DFT results

| Formula | Space group | Case | Functional | Remark | Result |
|---|---|---|---|---|---|
| elemental silicon (Si) | - | (In_Si + Te_Si) complex | HSE | shallow levels aren't counted | most positive stable net charge 1 e; lower limit of the stable charge-state range 0 e |
| magnesium dinitrate (Mg(NO3)2) | Pa-3 | (111) face, 3 O termination above N3O3 | r²SCAN | - | surface energy per unit area 0.28 J/m² |
| Co2FeAl | Fm-3m | dilute-limit Ni incorporation | r²SCAN | it replaces Co; with a chemical potential of -0.45 eV for the replaced atom | ΔH_sol (elemental solute reference) -0.76 eV |
| chalcopyrite magnesium germanium diphosphide | - | V_P⁰, in the phosphorus-rich limit | r²SCAN | - | formation energy of the unrelaxed defect 2.72 eV; change in net magnetic moment 1 Bohr magnetons |